Q: What does DFT-PBEsol give for the step along [001] on the (110) surface of MoSi2 (C11b structure, unreconstructed, one layer high, from the vicinal (210) surface with terraces 6.8 Å wide)?
A: The reduction in step energy per period due to relaxation is 158 meV, the additional missing neighbours per period along the step compared with the terraces (within 3.13 Å) is 6, the unit cell length along the step edge is 7.82 Å and the step height is 2.26 Å.

Task: estimate the transition-state theory on r2SCAN+rVV10 result for the reaction Ru(EtCp)2 → C14H17Ru* + H* (by C-H scission; Ru(EtCp)2 = bis(ethylcyclopentadienyl)ruthenium) at a full inhibitor layer of aniline (bound by aniline → C6H6N* + ½ H2; 2.0 per nm²), less one molecule per cell, on bare Co(0001) surface (lateral cell area 1.47 nm², under 10 Pa of gas) (remark: not checked against measurements; an unconfirmed saddle; assumes that the H is carried off; with estimated vibrations).
Answer: log10 of the site-normalised net rate (s⁻¹) at 150 °C, parallel reactions not considered 4.2, log10 of the site-normalised net rate (s⁻¹) at 250 °C, parallel reactions not considered 4.1 and log10 of the site-normalised net rate (s⁻¹) at 350 °C, parallel reactions not considered 4.0

Q: What does DFT (r2SCAN) give for the complex formed by interstitial hydrogen and interstitial oxygen in baddeleyite-type HfO2 (in the q = -1 charge state)?
A: The QTAIM charge of a single O atom 2.7 Å away from the defect centre is -1.28 e, the QTAIM charge of a single O atom 2.8 Å away from the defect centre is -1.29 e, the q_Bader(Hf) averaged over 2 atoms 2.9 Å from the defect center is 2.63 e, the QTAIM charge of a single O atom 2.9 Å away from the defect centre is -1.36 e, the QTAIM charge of a single Hf atom 3.1 Å away from the defect centre is 2.62 e and the QTAIM charge of a single O atom 4.4 Å away from the defect centre is -1.35 e.

Task: estimate the DFT (r2SCAN) result for an O atom (bonded to 1 In and 2 Zn at 1.89 to 2.10 Å) in amorphous In-Zn-O with In:Zn = 1:3 (pristine, quenched model 2) (remark: such values missed their lab check; a learned potential made the glass).
Answer: nuclear quadrupole coupling constant C_Q of ¹⁷O 4.88 MHz and ηQ 0.41

Task: estimate the r2SCAN with semicore states result for an O atom (bonded to 1 In, 1 Ga and 2 Zn at 1.87 to 2.14 Å) in amorphous InGaZnO4 of low density (5.53 g/cm³) (defect-free, quenched sample 8) (remark: such values missed their lab check; a learned potential made the glass).
Answer: nuclear quadrupole coupling constant C_Q of ¹⁷O 3.17 MHz

Q: What does PBEsol + spin-orbit coupling + Landauer transport give for P impurity at the fcc Ir Σ9 (221)[1-10] symmetric tilt GB (interstitial occupancy, solute areal density of 2.25×10¹⁴ cm⁻²) (remark: the same calculation in r2SCAN missed its lab check on pure metals' clean boundaries; may not be converged)?
A: The change in specific resistance relative to the clean grain boundary is 0.042 fΩ m², the specific resistance is 0.713 fΩ m², the average reflection probability R is 57.2 % and the Landauer conductance per unit area is 0.8020 ×10¹⁵ S/m².

Task: estimate the r2SCAN-D4/SMD//B3LYP-D4 result for aqueous-phase silicon–oxygen bond cleavage by F⁻ in hydrogen silsesquioxane modeled as the SiH(OH)2–OSiH3 cluster (associative attack at 1 molar etchant, with 3 more water molecules included explicitly) (remark: this method missed its lab check).
Answer: Gibbs free energy of the reactant complex relative to the separated reactants at 25 °C 6.1 kJ mol⁻¹, first transition-state free energy referenced to the reactants at infinite separation (silicon–fluorine bond formation, 25 °C) 28.1 kJ mol⁻¹, G_rel of the intermediate (adduct, 25 °C, separated reactants as reference) 19.3 kJ mol⁻¹, Gibbs energy at 25 °C of the second transition state, where the silicon–oxygen bond breaks, referenced to infinitely separated reactants 42.1 kJ mol⁻¹ and Gibbs free energy change from the separated reactants to the product complex at 25 °C 21.0 kJ mol⁻¹

Task: estimate the r2SCAN+rVV10 result for wurtzite GaN doped with 25% Sc on the cation sites (film orientation (0001), -1% biaxial strain, Ga36Sc12N48 simulation cell, one quasi-random structure).
Answer: effective coordination of Ga atoms 4.0, average bond length lav of Ga 1.947 Å, effective coordination of Sc atoms 4.0, average bond length lav of Sc 2.066 Å, effective coordination of N atoms 3.9 and average bond length lav of N 1.970 Å

Q: What does binary-encounter-Bethe (BEB) theory on Hartree-Fock orbitals with an ωB97M-V threshold give for gaseous CCl4 (name: carbon tetrachloride) (remark: not checked against measurements)?
A: The σ_ion (total, electron impact, 100 eV) is 13.3 Å², the σ_ion (total, electron impact, 200 eV) is 10.4 Å², the σ_ion (total, electron impact, 500 eV) is 6.01 Å² and the σ_ion (total, electron impact, 1000 eV) is 3.61 Å².

Task: estimate the a mean-field microkinetic model on RPBE//rev-vdW-DF2 (worse than guessing on published processes) result for thermal ALD of RuSi on Ru/Si-terminated CsCl-type RuSi(110) from RuF5, then SiH4, then H2 (doses: 10 Pa for 2 s then 100 Pa for 10 s then 100 Pa for 10 s, with 5 s purges) (remark: this model missed its lab check; some by-products' volatility is assumed; saturation is unsure, as dense layers rebuild the surface; self-limited growth, off the film's composition).
Answer: net GPC (Ru, 200 °C) 3.1 atoms/nm² and net GPC (Si, 200 °C) 4.7 atoms/nm²

Q: What does DFT (r2SCAN) give for polar orthorhombic (Pca21) ZrO2 with Mg on 3.12% of the cation sites and compensating vacancies on 1.56% of the O sites (biaxially strained (+3%) (001) film, one Zr31MgO63 special quasi-random supercell, monodomain state, direction 1 the long axis and direction 3 the polar axis, with P measured from fluorite) (remark: not checked against measurements)?
A: The elastic constant C44 is 68 GPa, the elastic constant C55 is 16 GPa and the elastic constant C66 is 67 GPa.

Q: What does r2SCAN+rVV10 give for the reaction HF(g) → F(surface) + 1/2 H2(g) on initially bare Si0.5Ge0.5(100), with buckled dimers (p(2×2)), after adsorbing 8.2 F per nm² (1.23 nm² slab cell) (remark: this method missed its lab check on metals; a rebuilt layer, which a real surface needn't reach; one random arrangement of the alloy)?
A: The integral reaction energy at this coverage, averaged from zero coverage is -1.73 eV.